Relaxed structures from a DFT study of these cases:
- Hf on Ga's site with added H near the interface of amorphous Al2O3 on β-Ga2O3(-201)
- Hf on Ga's site near the interface of amorphous Al2O3 on β-Ga2O3(-201)

They can include metastable forms and reference structures, such as a clean host or a free molecule. Learned potentials proposed many of the starting structures, and made any amorphous part.

A periodic cell (Al48Ga59HfO162, net moment 1 μB), relaxed in r2SCAN:
270
Lattice="10.5862 0 0 0.3246 10.5813 0 0 0 25.3893" pbc="T T T"
Al 0.461 9.932 0.022
Ga 5.971 8.679 0.122
Ga 3.682 6.654 0.211
Ga 9.879 2.251 0.339
Ga 7.827 0.143 0.41
Ga 1.692 4.23 0.443
O 3.382 4.853 0.808
O 5.45 6.939 0.774
O 7.607 9.074 1.026
O 0.983 2.666 1.076
O 6.205 4.018 1.148
O 0.403 5.513 1.058
O 8.39 6.131 1.145
O 4.766 9.95 1.088
O 9.59 0.468 1.169
O 6.653 1.433 1.248
O 3.882 1.907 1.226
O 2.61 7.692 1.265
O 10.49 8.492 1.293
O 1.849 10.428 1.299
O 8.807 3.385 1.386
Ga 6.458 5.879 2.01
Ga 4.343 3.759 2.075
Ga 2.08 1.597 2.22
Ga 1.041 7.183 2.228
Ga 8.693 8.02 2.174
Ga 3.214 9.272 2.152
Ga 5.069 0.788 2.407
Ga 7.27 2.895 2.47
Ga 9.382 4.945 2.463
Ga 10.843 10.11 2.618
O 2.764 3.208 3.146
O 4.941 5.305 3.118
O 7.124 7.355 3.142
O 9.898 6.714 3.241
O 3.318 0.379 3.282
O 5.507 2.519 3.318
O 7.668 4.634 3.341
O 2.072 6.032 3.414
O 4.286 8.187 3.404
O 1.493 8.829 3.388
O 9.263 9.442 3.445
O 0.632 1.072 3.478
O 6.455 10.251 3.496
O 8.326 1.764 3.585
O 10.522 3.928 3.553
Ga 3.785 6.493 3.944
Ga 5.988 8.528 4.003
Ga 7.795 0.097 4.14
Ga 10.011 2.263 4.133
Ga 1.662 4.357 4.055
Ga 3.192 0.521 5.137
Ga 9.753 6.888 5.112
Ga 5.381 2.644 5.175
Ga 7.564 4.768 5.189
Ga 1.379 8.958 5.223
O 4.89 0.96 5.713
O 7.071 3.087 5.748
O 9.264 5.215 5.72
O 0.845 7.289 5.738
O 3.059 9.438 5.751
O 2.06 1.723 5.94
O 4.226 3.841 5.917
O 1.492 4.494 5.922
O 6.412 5.962 5.926
O 3.662 6.611 5.859
O 8.602 8.06 5.927
O 5.856 8.711 5.889
O 7.682 0.264 5.982
O 9.868 2.396 5.982
O 10.795 10.166 5.975
Ga 2.683 3.248 6.942
Ga 4.86 5.376 6.908
Ga 1.898 6.238 6.939
Ga 7.057 7.489 6.932
Ga 4.097 8.354 6.926
Ga 0.5 1.149 6.955
Ga 8.105 2.029 6.998
Ga 10.29 4.151 6.969
Ga 9.221 9.595 6.958
Ga 6.249 10.482 6.959
O 9.317 0.779 7.99
O 6.552 1.438 8.006
O 0.921 2.91 7.976
O 8.738 3.568 8.012
O 3.115 5.015 7.955
O 0.354 5.662 8.005
O 5.283 7.118 7.954
O 2.526 7.782 7.975
O 7.451 9.229 7.976
O 4.715 9.886 7.985
O 1.539 0.103 8.209
O 3.721 2.203 8.211
O 5.877 4.338 8.229
O 8.075 6.431 8.221
O 10.237 8.532 8.212
Ga 1.349 9 8.691
Ga 3.246 0.513 8.756
Ga 5.412 2.643 8.78
Ga 7.581 4.756 8.794
Ga 9.775 6.847 8.784
Ga 9.185 0.921 9.835
Ga 0.776 3.046 9.822
Ga 3.01 5.076 9.796
Ga 5.236 7.229 9.796
Ga 7.34 9.379 9.827
O 0.29 1.373 10.408
O 2.479 3.442 10.412
O 6.885 7.696 10.435
O 9.022 9.825 10.417
O 4.635 5.624 10.479
O 5.874 0.011 10.615
O 3.117 0.625 10.637
O 8.03 2.117 10.628
O 10.189 4.218 10.626
O 1.797 6.237 10.614
O 4.092 8.456 10.602
O 1.22 9.134 10.581
O 5.289 2.782 10.659
O 7.463 4.899 10.677
O 9.688 6.996 10.675
Ga 1.334 0.335 11.625
Ga 6.494 1.541 11.647
Hf 2.473 7.827 11.632
Ga 4.689 10.04 11.649
Ga 3.534 2.407 11.66
Ga 8.646 3.639 11.655
Ga 5.703 4.527 11.706
Ga 0.199 5.7 11.683
Ga 7.893 6.632 11.712
Ga 10.032 8.764 11.66
O 10.706 10.291 12.627
O 4.734 1.17 12.726
O 1.986 1.824 12.656
O 6.93 3.297 12.746
O 4.141 3.936 12.681
O 6.342 6.056 12.72
O 8.521 8.175 12.686
O 2.876 9.645 12.7
O 7.519 0.454 12.848
O 9.707 2.586 12.844
O 9.122 5.418 12.784
O 0.686 7.562 12.818
O 1.305 4.692 12.862
O 5.676 8.907 12.852
O 3.516 6.792 13.033
Ga 9.218 0.905 13.364
Ga 0.811 3.01 13.405
Ga 7.364 9.364 13.433
Ga 2.984 5.083 13.511
Ga 5.224 7.256 13.523
Al 4.666 1.223 14.534
Al 6.883 3.393 14.547
Al 2.789 9.764 14.474
Al 9.134 5.505 14.612
Al 0.554 7.655 14.64
O 6.292 1.772 15.009
O 4.452 10.165 14.957
O 8.541 3.885 15.083
O 0.186 5.98 15.126
O 1.285 0.275 15.157
O 9.082 0.994 15.199
O 0.736 2.944 15.235
O 5.663 4.542 15.23
O 2.164 8.255 15.176
O 2.88 5.049 15.307
O 8.007 6.685 15.33
O 7.258 9.501 15.272
O 3.522 2.322 15.368
O 5.335 7.378 15.357
O 9.979 8.769 15.417
Al 1.847 1.739 16.032
Al 6.438 6.074 15.961
Al 7.301 0.69 16.131
Al 4.066 3.896 16.134
Al 9.632 2.748 16.226
Al 5.564 9.068 16.191
Al 10.491 10.371 16.194
Al 8.456 8.305 16.45
Al 1.35 5.155 16.469
Al 2.339 8.321 16.993
O 5.641 0.144 17.072
O 0.105 1.395 17.137
O 7.967 2.272 17.07
O 10.466 4.187 17.199
O 8.72 10.213 17.247
O 1.497 6.79 17.347
O 3.948 9.063 17.271
O 6.935 5.245 17.423
O 6.751 8.089 17.356
O 2.636 4.162 17.458
O 1.038 9.477 17.458
O 2.601 1.05 17.559
O 5.09 3.514 17.685
O 9.31 7.191 17.713
Al 4.089 0.155 17.93
Al 6.977 3.403 18.116
Al 1.072 0.443 18.303
Al 8.222 5.937 18.387
Al 3.805 4.11 18.747
Al 0.326 7.415 18.703
Al 7.795 0.532 18.836
Al 10.219 4.095 18.935
O 8.467 4.245 19.008
Al 6.627 8.267 19.132
O 6.627 1.906 19.177
O 10.704 5.741 19.562
O 2.104 7.904 19.613
O 4.368 0.443 19.675
O 4.173 5.562 19.664
O 7.485 6.803 19.735
O 4.921 8.338 19.715
O 7.547 9.629 19.717
O 9.157 0.684 19.886
O 0.474 2.862 19.859
O 10.3 8.582 19.926
O 1.176 0.165 19.966
O 3.488 2.93 20.017
Al 3.606 7.175 20.121
Al 5.215 2.062 20.288
Al 1.941 3.06 20.834
Al 4.413 9.71 20.803
Al 10.534 1.266 20.913
Al 1.231 9.097 20.858
Al 9.06 9.599 20.878
O 5.817 3.718 20.964
Al 5.032 5.296 21.344
Al 0.329 5.816 21.313
Al 7.989 6.492 21.409
O 1.666 4.653 21.673
O 9.243 5.234 21.838
O 4.09 6.858 21.803
O 2.916 9.416 21.769
O 8.647 8.03 21.932
O 10.602 10.232 21.923
O 5.399 1.471 21.979
O 1.572 1.813 21.962
O 0.91 7.324 21.995
O 6.408 6.234 22.082
O 5.552 9.311 22.081
O 9.498 2.205 22.23
O 8.147 10.554 22.308
Al 6.165 0.065 22.746
Al 5.612 3.131 22.766
O 4.292 4.402 22.763
Al 5.485 7.639 22.831
Al 8.894 3.728 22.895
Al 9.259 0.645 23.218
Al 2.652 4.752 23.176
O 7.197 3.701 23.487
Al 3.104 9.405 23.561
Al 1.741 1.711 23.686
Al 0.983 7.366 23.732
Al 8.628 8.28 23.684
O 6.919 7.956 23.992
O 3.061 0.525 24.098
O 2.066 3.398 24.151
O 2.196 6.13 24.206
O 9.87 7.031 24.232
O 4.27 8.156 24.183
O 1.524 8.949 24.254
O 0.237 1.02 24.354
O 5.277 2.414 24.405
O 9.764 4.138 24.398
O 9.412 9.722 24.397
O 6.208 10.494 24.497
O 8.262 1.664 24.662
Al 4.496 0.966 25.142
Al 6.827 2.877 25.147
Al 9.587 5.646 25.288

A periodic cell (Al48Ga59HfO162, charge +1), relaxed in r2SCAN:
270
Lattice="10.5862 0 0 0.3246 10.5813 0 0 0 25.3893" pbc="T T T"
Al 0.459 9.934 0.022
Ga 5.97 8.678 0.124
Ga 3.678 6.656 0.209
Ga 9.878 2.255 0.34
Ga 7.825 0.141 0.413
Ga 1.688 4.234 0.437
O 3.375 4.856 0.825
O 5.445 6.94 0.79
O 7.6 9.077 1.043
O 0.98 2.674 1.09
O 0.395 5.515 1.073
O 4.763 9.948 1.102
O 9.588 0.468 1.178
O 3.879 1.909 1.235
O 6.204 4.017 1.158
O 8.386 6.132 1.159
O 6.651 1.429 1.265
O 2.611 7.687 1.281
O 10.486 8.49 1.306
O 1.847 10.428 1.309
O 8.814 3.382 1.409
Ga 6.456 5.879 2.015
Ga 4.34 3.758 2.079
Ga 2.078 1.598 2.221
Ga 1.038 7.18 2.23
Ga 8.691 8.02 2.178
Ga 3.213 9.273 2.153
Ga 5.07 0.787 2.407
Ga 7.27 2.893 2.472
Ga 9.383 4.943 2.467
Ga 10.841 10.109 2.618
O 4.941 5.303 3.132
O 2.767 3.203 3.166
O 7.123 7.353 3.159
O 3.317 0.381 3.291
O 5.505 2.52 3.328
O 9.895 6.713 3.253
O 7.668 4.633 3.351
O 2.067 6.033 3.43
O 4.282 8.19 3.42
O 1.49 8.829 3.397
O 0.631 1.069 3.49
O 9.264 9.44 3.459
O 6.449 10.255 3.514
O 8.32 1.767 3.602
O 10.518 3.932 3.572
Ga 3.782 6.495 3.94
Ga 5.986 8.531 4.002
Ga 7.794 0.097 4.139
Ga 10.009 2.262 4.13
Ga 1.66 4.355 4.056
Ga 3.191 0.522 5.138
Ga 9.754 6.888 5.115
Ga 5.381 2.644 5.176
Ga 7.564 4.768 5.191
Ga 1.379 8.96 5.226
O 4.886 0.964 5.722
O 9.261 5.219 5.731
O 0.842 7.293 5.747
O 7.068 3.09 5.759
O 3.056 9.442 5.759
O 2.063 1.722 5.948
O 4.229 3.839 5.928
O 1.495 4.495 5.926
O 6.414 5.96 5.937
O 3.663 6.611 5.862
O 8.603 8.058 5.936
O 5.856 8.709 5.893
O 7.682 0.262 5.986
O 9.869 2.396 5.985
O 10.797 10.165 5.986
Ga 2.684 3.249 6.945
Ga 4.86 5.377 6.911
Ga 1.9 6.239 6.937
Ga 7.057 7.489 6.936
Ga 4.098 8.354 6.924
Ga 0.5 1.151 6.957
Ga 8.107 2.029 6.996
Ga 10.292 4.151 6.967
Ga 9.22 9.596 6.96
Ga 6.249 10.482 6.957
O 9.316 0.781 7.991
O 6.553 1.439 8.005
O 0.921 2.913 7.977
O 8.738 3.569 8.011
O 3.115 5.019 7.957
O 0.354 5.663 8.003
O 5.281 7.12 7.955
O 2.525 7.785 7.973
O 7.449 9.231 7.978
O 4.716 9.887 7.983
O 1.542 0.102 8.206
O 3.723 2.202 8.21
O 5.88 4.336 8.229
O 8.077 6.429 8.22
O 10.238 8.531 8.21
Ga 1.349 9.002 8.687
Ga 3.247 0.514 8.752
Ga 5.414 2.643 8.777
Ga 7.582 4.756 8.79
Ga 9.776 6.847 8.78
Ga 9.185 0.923 9.837
Ga 0.777 3.049 9.824
Ga 3.01 5.08 9.798
Ga 5.235 7.233 9.798
Ga 7.34 9.381 9.829
O 0.293 1.373 10.395
O 2.483 3.443 10.399
O 6.887 7.696 10.421
O 9.024 9.824 10.403
O 4.638 5.624 10.465
O 5.873 0.014 10.605
O 3.119 0.624 10.627
O 8.029 2.121 10.617
O 5.291 2.783 10.649
O 10.19 4.223 10.616
O 1.799 6.244 10.603
O 4.089 8.458 10.592
O 1.223 9.134 10.571
O 7.465 4.9 10.666
O 9.691 6.997 10.664
Ga 1.335 0.337 11.62
Ga 6.495 1.544 11.647
Hf 2.473 7.83 11.636
Ga 4.69 10.042 11.648
Ga 3.535 2.409 11.654
Ga 8.647 3.642 11.653
Ga 5.704 4.528 11.7
Ga 0.2 5.704 11.68
Ga 7.893 6.635 11.706
Ga 10.032 8.767 11.654
O 1.983 1.832 12.637
O 10.704 10.295 12.609
O 4.735 1.172 12.714
O 6.93 3.299 12.735
O 4.138 3.943 12.662
O 6.339 6.062 12.699
O 8.518 8.181 12.668
O 2.876 9.652 12.691
O 7.525 0.45 12.831
O 9.713 2.582 12.826
O 1.31 4.691 12.845
O 9.121 5.42 12.769
O 0.681 7.563 12.808
O 5.681 8.904 12.835
O 3.522 6.789 13.02
Ga 9.22 0.906 13.364
Ga 0.812 3.013 13.403
Ga 7.365 9.366 13.433
Ga 2.985 5.083 13.51
Ga 5.227 7.258 13.522
Al 4.666 1.223 14.532
Al 6.884 3.394 14.545
Al 2.788 9.768 14.472
Al 9.133 5.508 14.606
Al 0.552 7.657 14.641
O 4.454 10.163 14.94
O 6.294 1.77 14.992
O 1.285 0.283 15.142
O 8.546 3.886 15.063
O 0.187 5.98 15.112
O 9.082 0.994 15.191
O 0.736 2.949 15.227
O 5.664 4.547 15.218
O 2.163 8.258 15.167
O 2.88 5.05 15.301
O 8.003 6.689 15.315
O 5.335 7.38 15.349
O 7.257 9.503 15.266
O 3.521 2.325 15.356
O 9.975 8.773 15.409
Al 1.845 1.742 16.029
Al 6.439 6.079 15.96
Al 7.296 0.697 16.132
Al 4.067 3.897 16.133
Al 9.63 2.754 16.223
Al 5.561 9.071 16.189
Al 10.488 10.375 16.194
Al 1.349 5.156 16.469
Al 8.455 8.307 16.451
O 7.961 2.284 17.049
Al 2.337 8.324 16.991
O 5.635 0.15 17.06
O 0.104 1.4 17.129
O 10.464 4.189 17.194
O 8.715 10.219 17.245
O 1.492 6.793 17.338
O 3.947 9.067 17.262
O 6.94 5.245 17.415
O 6.747 8.089 17.351
O 1.038 9.485 17.449
O 2.636 4.163 17.451
O 2.601 1.053 17.554
O 5.09 3.518 17.677
O 9.307 7.191 17.708
Al 4.088 0.158 17.93
Al 6.976 3.403 18.111
Al 1.071 0.449 18.301
Al 8.224 5.933 18.386
Al 3.803 4.109 18.744
Al 0.324 7.411 18.704
Al 7.789 0.523 18.845
Al 10.217 4.09 18.932
O 8.465 4.24 19.003
Al 6.623 8.259 19.131
O 6.625 1.903 19.169
O 10.699 5.737 19.56
O 2.101 7.902 19.609
O 4.369 0.439 19.674
O 4.17 5.559 19.666
O 7.483 6.797 19.733
O 4.917 8.334 19.716
O 7.542 9.621 19.719
O 9.15 0.679 19.894
O 0.472 2.856 19.857
O 10.298 8.578 19.926
O 1.171 0.164 19.964
O 3.487 2.927 20.013
Al 3.601 7.171 20.123
Al 5.216 2.058 20.288
Al 1.94 3.055 20.83
Al 4.41 9.707 20.803
Al 10.53 1.264 20.914
Al 1.229 9.096 20.855
Al 9.057 9.592 20.88
O 5.815 3.714 20.966
Al 5.029 5.293 21.344
Al 0.326 5.811 21.312
Al 7.986 6.486 21.408
O 1.663 4.648 21.673
O 9.242 5.229 21.843
O 4.084 6.854 21.807
O 2.912 9.413 21.77
O 8.645 8.024 21.933
O 10.6 10.229 21.928
O 5.399 1.468 21.982
O 1.569 1.81 21.962
O 0.909 7.317 21.998
O 6.405 6.231 22.084
O 5.541 9.309 22.091
O 9.495 2.202 22.238
O 8.143 10.543 22.32
Al 6.16 0.06 22.751
Al 5.609 3.129 22.765
O 4.29 4.399 22.767
Al 5.481 7.633 22.832
Al 8.892 3.727 22.899
Al 9.257 0.64 23.218
Al 2.649 4.75 23.173
O 7.194 3.7 23.492
Al 3.101 9.4 23.56
Al 1.738 1.709 23.684
Al 0.978 7.363 23.733
Al 8.624 8.282 23.681
O 6.916 7.954 23.999
O 3.055 0.521 24.104
O 2.063 3.397 24.155
O 2.189 6.122 24.218
O 9.866 7.032 24.24
O 4.265 8.148 24.194
O 1.523 8.944 24.263
O 0.235 1.02 24.363
O 5.271 2.414 24.411
O 9.757 4.133 24.414
O 9.407 9.721 24.407
O 6.203 10.492 24.508
O 8.257 1.667 24.677
Al 4.489 0.968 25.141
Al 6.821 2.878 25.144
Al 9.581 5.65 25.293

A periodic cell (Al48Ga59HfO162, charge +1), relaxed in HSE06:
270
Lattice="10.5862 0 0 0.3246 10.5813 0 0 0 25.3893" pbc="T T T"
Al 0.461 9.94 0.02
Ga 5.97 8.687 0.114
Ga 3.673 6.662 0.208
Ga 9.874 2.258 0.344
Ga 7.831 0.148 0.415
Ga 1.684 4.239 0.431
O 3.369 4.861 0.816
O 5.443 6.948 0.773
O 7.602 9.083 1.029
O 0.982 2.676 1.077
O 0.395 5.52 1.067
O 4.762 9.954 1.101
O 9.591 0.472 1.172
O 3.881 1.911 1.233
O 6.204 4.019 1.155
O 8.389 6.136 1.16
O 6.65 1.435 1.259
O 2.612 7.691 1.287
O 10.485 8.496 1.31
O 1.845 10.43 1.312
O 8.816 3.385 1.414
Ga 6.449 5.89 2.003
Ga 4.336 3.765 2.071
Ga 3.213 9.28 2.148
Ga 2.073 1.604 2.22
Ga 1.035 7.189 2.232
Ga 8.687 8.029 2.174
Ga 5.066 0.795 2.402
Ga 7.266 2.902 2.466
Ga 9.376 4.949 2.465
Ga 10.84 10.112 2.615
O 4.933 5.316 3.113
O 7.114 7.365 3.141
O 2.759 3.215 3.151
O 3.313 0.389 3.289
O 5.503 2.525 3.325
O 9.891 6.718 3.254
O 7.665 4.638 3.353
O 2.065 6.039 3.43
O 4.279 8.195 3.419
O 1.481 8.836 3.399
O 9.254 9.454 3.446
O 0.62 1.079 3.478
O 6.446 10.261 3.51
O 8.315 1.774 3.602
O 10.515 3.937 3.57
Ga 3.779 6.501 3.936
Ga 5.982 8.539 3.996
Ga 7.788 0.106 4.137
Ga 10.003 2.27 4.128
Ga 1.655 4.361 4.051
Ga 3.196 0.516 5.139
Ga 9.759 6.882 5.118
Ga 5.385 2.639 5.176
Ga 7.568 4.763 5.193
Ga 1.382 8.955 5.228
O 4.89 0.96 5.717
O 9.264 5.214 5.727
O 0.846 7.288 5.744
O 7.071 3.086 5.755
O 3.06 9.437 5.753
O 4.239 3.829 5.941
O 1.502 4.489 5.923
O 3.67 6.604 5.859
O 8.612 8.049 5.946
O 5.862 8.703 5.889
O 7.685 0.256 5.985
O 2.071 1.712 5.957
O 9.874 2.391 5.984
O 6.423 5.95 5.951
O 10.804 10.156 5.997
Ga 2.687 3.245 6.945
Ga 4.862 5.374 6.914
Ga 1.902 6.234 6.936
Ga 7.06 7.486 6.936
Ga 4.1 8.35 6.922
Ga 0.503 1.147 6.957
Ga 8.107 2.027 6.997
Ga 10.293 4.148 6.968
Ga 9.222 9.592 6.96
Ga 6.251 10.48 6.957
O 9.313 0.782 7.993
O 6.548 1.442 7.996
O 0.921 2.913 7.978
O 8.734 3.572 8.002
O 3.114 5.019 7.961
O 0.351 5.665 7.995
O 5.28 7.12 7.959
O 2.521 7.787 7.961
O 7.448 9.23 7.979
O 4.712 9.89 7.973
O 1.543 0.098 8.21
O 3.724 2.198 8.215
O 5.882 4.332 8.234
O 8.08 6.427 8.226
O 10.241 8.528 8.214
Ga 1.35 8.999 8.688
Ga 3.246 0.511 8.753
Ga 5.413 2.642 8.778
Ga 7.582 4.756 8.79
Ga 9.777 6.847 8.78
Ga 9.191 0.912 9.839
Ga 0.785 3.037 9.825
Ga 3.015 5.074 9.803
Ga 5.236 7.224 9.803
Ga 7.345 9.369 9.832
O 0.297 1.364 10.392
O 2.488 3.436 10.397
O 6.889 7.686 10.42
O 9.028 9.814 10.402
O 4.645 5.612 10.461
O 3.126 0.612 10.63
O 8.037 2.104 10.629
O 10.199 4.205 10.626
O 1.81 6.233 10.621
O 4.093 8.442 10.609
O 1.231 9.123 10.572
O 6.206 10.579 10.619
O 5.298 2.769 10.652
O 7.474 4.888 10.668
O 9.701 6.987 10.667
Ga 1.338 0.332 11.621
Ga 6.498 1.533 11.651
Ga 3.539 2.401 11.657
Ga 8.65 3.63 11.655
Ga 5.708 4.52 11.704
Ga 0.203 5.689 11.679
Ga 7.896 6.626 11.709
Hf 2.469 7.828 11.653
Ga 10.033 8.759 11.659
Ga 4.694 10.032 11.652
O 1.981 1.83 12.628
O 10.702 10.295 12.599
O 4.736 1.166 12.72
O 6.933 3.294 12.74
O 4.137 3.939 12.655
O 6.339 6.058 12.694
O 8.513 8.178 12.661
O 2.878 9.647 12.698
O 7.528 0.443 12.84
O 9.715 2.575 12.831
O 9.127 5.418 12.772
O 0.682 7.567 12.82
O 5.683 8.898 12.846
O 1.31 4.684 12.854
O 3.526 6.78 13.029
Ga 9.221 0.901 13.366
Ga 0.812 3.006 13.404
Ga 7.366 9.36 13.438
Ga 2.986 5.075 13.51
Ga 5.231 7.251 13.524
Al 4.671 1.216 14.538
Al 6.891 3.387 14.55
Al 2.794 9.762 14.479
Al 9.143 5.503 14.608
Al 0.554 7.656 14.652
O 4.457 10.159 14.944
O 6.299 1.765 14.995
O 1.288 0.272 15.146
O 8.553 3.884 15.065
O 0.193 5.979 15.118
O 9.086 0.985 15.194
O 0.737 2.927 15.225
O 5.672 4.538 15.224
O 2.164 8.256 15.175
O 2.881 5.032 15.3
O 8.014 6.68 15.32
O 5.354 7.373 15.349
O 7.264 9.497 15.27
O 3.527 2.316 15.367
O 9.977 8.771 15.42
Al 1.847 1.728 16.028
Al 6.451 6.069 15.955
Al 7.302 0.693 16.135
Al 4.068 3.89 16.143
Al 9.64 2.747 16.223
Al 5.571 9.065 16.193
Al 10.489 10.372 16.199
Al 1.363 5.159 16.476
Al 8.457 8.307 16.457
O 7.966 2.285 17.045
Al 2.337 8.327 16.996
O 5.637 0.143 17.059
O 0.108 1.393 17.129
O 10.484 4.181 17.193
O 8.716 10.223 17.25
O 1.493 6.797 17.342
O 3.95 9.062 17.261
O 6.941 5.248 17.416
O 6.756 8.091 17.356
O 2.657 4.182 17.458
O 1.039 9.484 17.453
O 2.601 1.043 17.553
O 5.097 3.525 17.686
O 9.308 7.194 17.715
Al 4.09 0.15 17.925
Al 6.983 3.405 18.104
Al 1.073 0.446 18.3
Al 8.22 5.94 18.385
Al 0.325 7.412 18.707
Al 7.789 0.524 18.848
Al 3.817 4.12 18.754
Al 10.22 4.097 18.928
O 8.471 4.247 18.989
Al 6.629 8.263 19.134
O 6.631 1.909 19.166
O 10.696 5.741 19.562
O 2.108 7.907 19.609
O 4.37 0.444 19.668
O 4.173 5.568 19.677
O 7.483 6.799 19.735
O 4.922 8.341 19.715
O 7.548 9.623 19.721
O 9.145 0.679 19.901
O 0.466 2.864 19.859
O 10.307 8.582 19.926
O 1.166 0.173 19.962
O 3.485 2.933 20.013
Al 3.607 7.181 20.13
Al 5.219 2.064 20.284
Al 1.935 3.061 20.828
Al 1.233 9.104 20.847
Al 4.414 9.713 20.799
Al 10.526 1.268 20.916
Al 9.064 9.596 20.88
O 5.808 3.718 20.968
Al 5.028 5.298 21.35
Al 0.321 5.812 21.313
Al 7.986 6.488 21.41
O 1.661 4.652 21.67
O 9.238 5.229 21.843
O 4.091 6.862 21.809
O 2.914 9.418 21.762
O 8.652 8.023 21.927
O 10.601 10.232 21.925
O 5.411 1.471 21.975
O 1.562 1.819 21.96
O 0.909 7.313 21.998
O 6.405 6.238 22.084
O 5.539 9.319 22.087
O 9.491 2.202 22.243
O 8.146 10.532 22.331
Al 6.161 0.064 22.752
Al 5.605 3.131 22.761
O 4.286 4.403 22.766
Al 5.483 7.645 22.827
Al 8.886 3.727 22.905
Al 9.261 0.642 23.219
Al 2.646 4.756 23.168
O 7.188 3.693 23.491
Al 3.103 9.407 23.553
Al 1.732 1.717 23.681
Al 0.978 7.369 23.729
Al 8.625 8.298 23.671
O 6.917 7.971 23.986
O 3.05 0.529 24.098
O 2.053 3.406 24.147
O 2.192 6.13 24.212
O 9.865 7.043 24.237
O 4.265 8.158 24.187
O 1.527 8.948 24.26
O 0.234 1.025 24.361
O 5.267 2.414 24.405
O 9.743 4.146 24.414
O 9.415 9.727 24.407
O 6.192 10.497 24.503
O 8.258 1.671 24.68
Al 4.485 0.97 25.138
Al 6.815 2.873 25.142
Al 9.581 5.661 25.292
